Calculations on FeCoNi₈ [P4/m, #83] with DFT-PBEsol yield a mixing energy relative to CoNi₄ and FeNi₄ in the I4/m structure of -1.796 meV atom⁻¹, a Poisson's ratio (Voigt–Reuss–Hill average) of 0.293, a polycrystalline longitudinal sound velocity of 6.358 km s⁻¹, a vt (polycrystal) of 3.438 km s⁻¹ and a θD from the mean sound velocity of 522.3 K.